* cubic MoTe₂ (space group Pa3̄): WC (remark: doubtful: it includes the strain energy of another functional's geometry) energy relative to the P21/m structure 350.6 meV/atom
* α-MoO₃ (space group Pnma): LDA (remark: doubtful: it includes the strain energy of another functional's geometry) energy relative to the P21/m structure -0.13 meV/atom